{"formula": "trigonal Cd3Sb2", "sg": "P-3m1", "xc": "PET-MAD-S 1.6 (machine-learned potential)", "lowest optical-branch frequency at the BZ center (negative for an imaginary mode) [cm^-1]": 46.44}
{"formula": "monoclinic ordered LaYP0.5Sb0.5Bi", "sg": "P2/m", "xc": "HISS", "calculated band gap Eg [eV]": 0.00}
{"formula": "tetragonal In2MgSc3", "sg": "P4/mmm", "xc": "PET-OMat-S (machine-learned potential)", "elastic modulus C44 [GPa]": 60.85, "Voigt-Reuss-Hill Poisson ratio ν_VRH": 0.304}
{"formula": "orthorhombic NiCu2W", "sg": "Pmmm", "xc": "PET-OMat-S (machine-learned potential)", "atomic volume [Å^3/atom]": 12.7}
{"formula": "LiZrPdGa", "sg": "F-43m", "xc": "PET-OMAD-S (machine-learned potential)", "arithmetic mean of the Voigt and Reuss shear moduli [GPa]": 44.62, "Young's modulus E in the Hill approximation [GPa]": 118.7, "elastic modulus C11 [GPa]": 144.4, "elastic modulus C12 [GPa]": 102.3, "elastic modulus C44 [GPa]": 73.31, "Voigt-Reuss-Hill Poisson ratio ν_VRH": 0.330}
{"formula": "trigonal barium disilicide", "sg": "P-3m1", "case": "-0.75% biaxial strain in the (0001) plane", "xc": "r2SCAN+D3(BJ)", "density of electronic states g(E) within roughly 0.2 eV on either side of the Fermi level [states/eV per atom]": 0.295, "⟨vF⟩ [10⁵ m/s]": 5.929, "E_strain [meV atom⁻¹]": 1.232, "mean biaxial stress (tension positive) [GPa]": -1.089}
{"formula": "AlGaSb2", "sg": "P3m1", "case": "3 + 3 superlattice", "xc": "PET-MAD-S 1.6 (machine-learned potential)", "isotropic average of the lattice thermal conductivity tensor at 300 K [W m-1 K-1]": 32.35, "κL (⊥ c, 300 K) [W m-1 K-1]": 34.63, "phonon thermal conductivity along the c-axis at 300 K [W m-1 K-1]": 27.80, "isotopically pure lattice thermal conductivity κ_pure at 300 K, averaged over x, y and z [W m-1 K-1]": 32.94}
{"formula": "monoclinic CrAs2 (chromium diarsenide)", "sg": "C2/m", "case": "+3% uniaxial strain along [001]", "xc": "DFT-PBEsol", "atomic volume [Å^3/atom]": 15.0}
{"formula": "orthorhombic PtBa2O4", "sg": "Pbam", "xc": "vdW-DF-cx", "Debye temperature from elastic wave velocities [K]": 283.8}
{"formula": "tetragonal In2CuAgSe4", "sg": "I-4", "case": "+1.5% shear strain between [001] and [100]", "xc": "DFT (r2SCAN)", "lowest optical-branch frequency at the BZ center (negative for an imaginary mode) [cm^-1]": 38.52}
{"formula": "TiWB2", "sg": "Amm2", "xc": "hybrid DFT (HSE06)", "atomic volume [Å^3/atom]": 10.1}
{"formula": "tetragonal GaAl2CuLa", "sg": "I4mm", "xc": "DFT (LDA)", "enthalpy of formation [eV per atom]": -0.58}
{"formula": "cubic perovskite NbBaO3", "sg": "Pm-3m", "xc": "DFT (LDA)", "lowest optical-branch frequency at the BZ center (negative for an imaginary mode) [cm^-1]": 141.3}
{"formula": "NaAg3TiSe4", "sg": "P-43m", "xc": "GW (G0W0@HSE06)", "calculated band gap Eg [eV]": 2.46}
{"formula": "cubic CoRhReSi", "sg": "F-43m", "case": "on the lattice of MnRhCoSi", "xc": "hybrid DFT (HSE06)", "magnetization M [μB per atom]": 1.22}
{"formula": "rhombohedral ordered InTe0.5Se0.25S0.25", "sg": "R3m", "xc": "HSE06+D3", "lattice constant a [angstrom]": 4.143, "unit-cell parameter c [angstrom]": 51.94, "crystal density [g/cm^3]": 5.327, "mean NN distance [angstrom]": 2.711}